Calculated properties

Formula & Symmetry & Method & Density [g/cm3] & Energy above the convex hull of competing phases [meV atom⁻¹] & Cohesive energy of the solid [eV/atom] \\
\hline
Cd$_3$In$_2$S$_6$ & R3 & r2SCAN+rVV10 & 4.46 & 60 & 3.27 \\